Calculated properties

formula & space group & case & method & result \\
\hline
orthorhombic ReS8WZr2 & Pmm2, no. 25 & - & DFT (LDA) & density of states within about 0.4 eV of the Fermi level 0.431 states/eV per atom \\
Mo3Pt12Al & P4/mmm & - & PBEsol+SOC & density of states within about 0.4 eV of the Fermi level 0.954 states/eV per atom; largest spin moment on one atom 1.301 μB; largest orbital moment on one atom, in size 0.030 μB \\
HfZr6In & Amm2 & -0.8% uniaxial strain along [001] & DFT-PBEsol & density of states within about 0.4 eV of the Fermi level 1.212 states/eV per atom; energy relative to the unstrained cell 0.371 meV/atom; uniaxial stress, positive in tension -0.832 GPa \\
Al$_9$NiRu$_2$Ti$_4$ & P4mm & uniaxially strained by +3% along [001] & DFT-PBEsol & density of states within about 0.4 eV of the Fermi level 0.693 states/eV per atom; energy relative to the unstrained cell 4.322 meV/atom; uniaxial stress, positive in tension 3.520 GPa \\